Calculated properties

PdSi (space group C2/m)
functional: r²SCAN
bulk modulus: 158 GPa

hexagonal Pb3Ag2 (space group P63/mmc, #194)
functional: PET-OMAD-S (machine-learned potential)
bulk modulus: 51 GPa

monoclinic Bi2Sr2O7 (space group C2/m, #12)
functional: r²SCAN
bulk modulus: 68 GPa

rhombohedral BiInZnTe (space group R3m, #160)
functional: PET-OMAD-S (machine-learned potential)
bulk modulus: 38 GPa

cubic Ni2Ti (space group Fd-3m, #227)
functional: MACE-MPA-0 (machine-learned potential)
bulk modulus: 178 GPa

full-Heusler Fe2TiGe (space group Fm-3m, #225)
functional: r²SCAN
bulk modulus: 235 GPa

TiBi2FeO6 (space group R3)
functional: PBEsol
bulk modulus: 107 GPa

monoclinic Pt2CoFe3 (space group C2/m, #12)
functional: PBEsol
bulk modulus: 218 GPa

cubic Rh3IrHf4As4 (space group P-43m, #215)
functional: r²SCAN
bulk modulus: 170 GPa

RbKTiCl6 (space group I-4), on the lattice of RbKZrCl6
functional: PET-OMAD-S+D3(BJ) (machine-learned potential)
bulk modulus: 11 GPa

tetragonal NiCo3 (space group P4/mmm, #123)
functional: LDA
bulk modulus: 268 GPa

trigonal MoTa3N2 (space group P3m1, #156)
functional: r²SCAN
bulk modulus: 291 GPa

cubic CuCoP (space group F-43m, #216), in the CoCuAs lattice
functional: PET-OMat-S (machine-learned potential)
bulk modulus: 67 GPa

Eu2Zn2GeSn (space group P-6m2)
functional: HSE12s
remark: doubtful: it relaxed to a cell whose proportions differ from the given one's by over 8%
bulk modulus: 43 GPa

VFePd4 (space group Cmmm)
functional: r²SCAN
remark: doubtful
bulk modulus: 174 GPa

rhombohedral ordered Rb1.5KLi0.5P (space group R-3m, #166)
functional: r²SCAN
bulk modulus: 17 GPa

tetragonal MoZr2Mg (space group P4/mmm, #123)
functional: PET-MAD-S 1.6 (machine-learned potential)
bulk modulus: 70 GPa

Fe5PtNi6 (space group Cmmm)
functional: EAM (force field)
bulk modulus: 158 GPa

monoclinic ordered BeSnP1.5As0.5 (space group C2, #5)
functional: PBEsol
bulk modulus: 75 GPa

BiGa2FeO6 (space group R3)
functional: MACE-MPA-0 (machine-learned potential)
remark: not the ground state
bulk modulus: 142 GPa

tetragonal BiNbTi (space group P4/nmm, #129)
functional: HSE06
bulk modulus: 138 GPa

hexagonal V4C2AsSe (space group P-6m2, #187)
functional: MACE-MPA-0 (machine-learned potential)
bulk modulus: 158 GPa

rhombohedral Sn4Au3 (space group R-3m, #166)
functional: PBEsol
bulk modulus: 73 GPa

rhombohedral ZnNi2RhSc4 (space group R-3m, #166)
functional: PBEsol
bulk modulus: 115 GPa